First-principles data

With PBEsol on HSE06 geometries, we obtain for a nickel atom occupying a lanthanum lattice site (Ni_La) in hexagonal La2O3 (#164) (charge 0, spin 3/2, about C3v symmetry, nucleus: La with 7 O at 2.36 to 2.77 Å, 3.93 Å from the atom with the most spin, mean of 6 alike) (remark: hardly checked against measurements for such a metal; the isotropic part lacks core polarization) a ¹³⁹La isotropic hyperfine coupling constant of 8.25 MHz and a b(¹³⁹La) (A∥ = a_iso + 2b) of 1.89 MHz.